DFT results

When the vanadium–hafnium neutral-atom pair in isolation (lowest electronic state found, relative to the separated-atom limit) is calculated with scalar-relativistic LDA (remark: not checked against measurements; lacks spin-orbit coupling, which matters here), the V(r = 1 Å) is 119.2 eV, the V(r = 1.1 Å) is 70.69 eV, the V(r = 1.2 Å) is 41.00 eV, the V(r = 1.3 Å) is 22.57 eV, the V(r = 1.4 Å) is 11.30 eV and the V(r = 1.5 Å) is 4.555 eV. We ran RPBE on r2SCAN+rVV10 geometries on one Ru atom on free-standing pristine monolayer 1T-PtS2 (remark: not checked against measurements; may not be converged; a trap on the path costs more to leave; assumes that the spin changes freely) and found that its cross-layer diffusion barrier starting at the landing site is 1.26 eV. When CH2NCH2(ads) → CH2N(ads) + CH2(ads) on mixed-terminated (N/Ti) TiN(100) is calculated with rev-vdW-DF2 (remark: not checked against measurements), the ΔE_rxn (species adsorbed separately) is 1.09 eV. When Pt(CH2) adsorbed on Si-terminated PtSi(011) (axes b < a < c) is calculated with rev-vdW-DF2 (remark: this method missed its lab check), the formation energy (reference species: Pt(s), CH4(g), H2(g)) is 1.16 eV. We ran rev-vdW-DF2 on Cp adsorbed on Ni/Si-terminated NiSi(111) precovered with 13.0 Si per nm² (1.16 nm² cell) (remark: this method missed its lab check on clean surfaces) and found that its formation energy relative to CH4(g) and H2(g) is 5.21 eV and its adsorption energy penalty vs. the clean surface (positive = weaker binding) is 0.93 eV. We ran HISS on Se on N's site in beta-Si3N4 (space group P63/m) (on the N site with 3 Si neighbours at a mean 1.74 Å, net spin 0 μB at charge +1 and 1 μB at charge 0, in a metastable form at charge 0) (remark: one charge is never the lowest (negative U)) and found that its configuration-coordinate difference ΔQ between the q = +1 and q = 0 equilibrium geometries is 2.05 amu^½ Å and its peak atomic displacement for the +1/0 charge-state pair is 0.21 Å. When gaseous TeBr2⁺ (doublet, cation of: tellurium dibromide) is calculated with ωB97X-D3(BJ), the ZPVE is 0.045 eV. We ran r2SCAN+rVV10 on EtSH adsorbed on fluorinated rutile TiO2(110), with 5.2 terminal F and 5.2 bridging F per nm² (associative (non-dissociative) adsorption at 0.87 nm⁻²) (remark: the surface is metastable, as it has a lower form) and found that its net Bader charge of the adsorbate is 0.29 e and its vacuum-level change caused by the adsorbate is -1.01 eV. When a Zn atom (neighbours O at 1.88, 1.95, 2.03 and 2.07 Å; H at 1.92 Å; nearest metal Zn at 2.81 Å; 1.92 Å from the defect) at interstitial H (charge 0; as H on metal; nearest metals Zn at 1.7 Å, Zn at 1.9 Å, Zn at 2.9 Å, Zn at 3.0 Å and Ga at 3.1 Å) in amorphous Ga-Zn-O with Ga:Zn = 1:2 is calculated with r2SCAN (remark: a learned potential made the glass; the isotropic part lacks core polarization; this form is never the stable one in HSE06), the ⁶⁷Zn isotropic hyperfine parameter A_iso is -32.9 MHz, the principal ⁶⁷Zn hyperfine coupling constant of smallest magnitude is -20.3 MHz, the intermediate-magnitude principal value of the ⁶⁷Zn hyperfine tensor is -34.6 MHz and the ⁶⁷Zn HFC tensor principal value of greatest magnitude is -43.7 MHz. We ran HISS on N_O in a-InGaZnO4 (cooling rate 270 K/ps) (oxygen position formerly bound to gallium (1.89 Å) and zinc (2.04, 2.04, 2.10 Å), electron chemical potential at the CBM, atomic references ½N2 and ½O2) (remark: a learned potential made the glass; not checked against measurements, and a related check on crystals missed; one site in one model; may include the glass's own relaxation) and found that its formation energy at charge +1 is 6.14 eV and its formation energy at charge -1 is 3.86 eV. We ran r2SCAN+rVV10 on substrate-free 1L 2H-WSe2 with one Cu adatom (remark: such values missed their lab check) and found that its ε(+/0) − E_v is 0.91 eV, its E_c − ε(+/0) is 0.79 eV, its (+1/0) transition level referenced to vacuum is -4.43 eV, its ε(0/-) − E_v is 1.93 eV, its E_c − ε(0/-) is -0.23 eV and its (0/-1) transition level referenced to vacuum is -3.41 eV. We ran transition-state theory on r2SCAN-D4//PBE0-D3(BJ) on the gas-phase reaction MoCpH(CO)3 + NH3 → MoH(NH2)(CO)3 + CpH (remark: not checked against measurements; the saddle lies below the separated products; the barrier from the reactants' complex may be much higher) and found that its common logarithm of the pseudo-unimolecular rate constant in s⁻¹ at 200 °C with the co-reactant at 100 Pa is -17.0, its common logarithm of the pseudo-unimolecular rate constant in s⁻¹ at 300 °C with the co-reactant at 100 Pa is -13.7 and its common logarithm of the pseudo-unimolecular rate constant in s⁻¹ at 400 °C with the co-reactant at 100 Pa is -11.3. We ran r2SCAN with a full core hole on an O atom (of a hydroxyl; neighbours In at 2.08 Å (which has 4 O), In at 2.15 Å (6 O); H at 0.985 Å; 0.98 Å from the defect) at interstitial H (charge +1; as a hydroxyl; nearest metals Ga at 2.4 Å, In at 2.4 Å, In at 2.7 Å, Zn at 2.8 Å and Zn at 3.0 Å) in non-crystalline In–Ga–Zn oxide with [In]:[Ga]:[Zn] = 2:1:2 (spectral broadening 1 eV, measured ZnO peak used as the energy calibration standard) (remark: such values missed their lab check; a learned potential made the glass) and found that its O K-edge XANES onset energy at σ = 0.25 Mb is 532.81 eV, its centroid energy of the O K-edge absorption spectrum between 528 and 548 eV is 539.23 eV, its position of the 1st of 3 absorption peaks at the O K edge is 535.0 eV, its photon energy of O K-edge absorption peak 2 of 3 is 538.9 eV and its photon energy at the 3rd of 3 O K-edge absorption maxima is 546.3 eV. When the reaction O-H* + MoCp2H2 → O-MoH(C5H5)2* + H2 (MoCp2H2 = bis(cyclopentadienyl)dihydridomolybdenum) at a full inhibitor layer of bis(dimethylamino)dimethylsilane (bound by SiMe2(NMe2)2 + H* → SiC4H12N* + C2H7N; 2.1 per nm²) on amorphous SiO2 film surface with an areal OH density of 4.1/nm² (1.45 nm² surface unit cell, gas-phase pressure of 10 Pa) is calculated with transition-state theory on optB88-vdW//r2SCAN+rVV10 (remark: not checked against measurements; a spectator ligand has slipped on or left its metal; an unconfirmed saddle; one patch of a glass that a learned potential made; the separated products may be too high; the slab has a lower form; with estimated vibrations), the log10(net TOF / s⁻¹) at 150 °C, without competing reactions is -23.2, the log10(net TOF / s⁻¹) at 250 °C, without competing reactions is -18.8 and the log10(net TOF / s⁻¹) at 350 °C, without competing reactions is -15.9. We ran r2SCAN on HSE06 geometries on a vacancy on the Al sublattice adjacent to B on the Al site (V_Al–B_Al) in wurtzite AlN (space group P6_3mc, no. 186) (charge 0, spin 3/2, about C1 symmetry, nucleus: N with 3 Al at 1.86 to 1.88 Å, 3.51 Å from the atom with the most spin) and found that its C_Q(¹⁴N) is 4.58 MHz and its N↑ − N↓ in the atom's Voronoi cell is 0.693 electrons. We ran transition-state theory on RPBE//r2SCAN+rVV10 on the reaction CH3* + H* → CH4(g) (recombinative desorption) at two bonded surface atoms (Ge-CH3 and Sn-H) on otherwise H-passivated Ge(110) surface (surface supercell of 1.36 nm²) (remark: r2SCAN+rVV10 missed its lab check on barriers; a higher saddle may lie on the way; the surface rearranged as it relaxed) and found that its log10 k (k in s⁻¹) at 300 °C is -2.9, its log10 k (k in s⁻¹) at 400 °C is -0.4 and its log10 k (k in s⁻¹) at 500 °C is 1.4. We ran rev-vdW-DF2 on r2SCAN+rVV10 geometries on one Rh atom on free-standing graphene with a single C vacancy whose 3 rim atoms are replaced by N (remark: not checked against measurements; assumes that the spin changes freely; leaving the opening costs more) and found that its cross-layer diffusion barrier starting at the landing site is 2.08 eV. When O interstitial in amorphous In-Ga-Zn-O (In:Ga:Zn = 10:1:1) (site forming a peroxide in charge state 0, one O bonded to Ga (1.87 Å) and In (2.24 Å), the other to two In (2.21 and 2.30 Å), Fermi level at the CBM, relative to ½O2) is calculated with r2SCAN (remark: a learned potential made the glass; not checked against measurements, and a related check on crystals missed; one site in one model), the formation energy at charge 0 is 0.73 eV and the formation energy at charge -2 is 0.34 eV. We ran r2SCAN on Lu-doped layered hexagonal GaN (16.7% of cation sites, layers held flat) (epitaxially strained to the (0001) plane of the wurtzite phase at -3% biaxial strain, single Ga40Lu8N48 SQS) (remark: the same calculation in HSE06 missed its lab check) and found that its theoretical band gap (counting any defect levels) is 1.67 eV. When the elementary step CH3CH2CH2C* + * → CH3CH2CHC* + H* on Ru(10-15) is calculated with harmonic transition-state theory on optB88-vdW//rev-vdW-DF2 (remark: the same calculation in rev-vdW-DF2 missed its lab check on barriers), the log10(k_1/s⁻¹), forward step, T = 200 °C is 8.5, the log10(k_1/s⁻¹), forward step, T = 300 °C is 9.3, the log10(k_1/s⁻¹), forward step, T = 400 °C is 9.8 and the 300 °C reverse rate constant per site at unit coverages, log10(k/s⁻¹) is 5.2. We ran ωB97M-V without VV10//ωB97X-D3(BJ) on gaseous pyrrole and found that its μ is 1.87 D and its orientationally averaged static electronic polarizability is 8.05 Å^3. We ran binary-encounter-Bethe (BEB) theory on Hartree-Fock orbitals with an ωB97M-V threshold on gaseous SiH3(NCO) (name: (isocyanato)silane) (remark: not checked against measurements) and found that its total electron ionization cross section at 100 eV is 7.92 Å², its total electron ionization cross section at 200 eV is 6.44 Å², its total electron ionization cross section at 500 eV is 3.85 Å² and its total electron ionization cross section at 1000 eV is 2.35 Å². When Mg-substituted wurtzite ZnO (50% cation-site substitution) ((0001) epitaxial film, +2% biaxial strain, alloy modeled by one Zn24Mg24O48 SQS) is calculated with r2SCAN+rVV10 (remark: not checked against measurements), the piezoelectrically stiffened longitudinal sound velocity along the c axis is 6.51 km s⁻¹. When YNi4B (space group P6/mmm, no. 191) (grain-boundary-free, perfectly rough surfaces (p = 0), orientationally averaged) is calculated with RPBE + a Boltzmann size-effect model (remark: not checked against measurements; its bulk resistivity comes from a calculation that missed its lab check), the 295 K resistivity of a 5 nm-thick film is 44.7 micro-ohm cm, the 295 K resistivity of a 10 nm-thick film is 34.0 micro-ohm cm, the 295 K resistivity of a 20 nm-thick film is 28.3 micro-ohm cm and the 295 K resistivity of a 50 nm-thick film is 24.9 micro-ohm cm.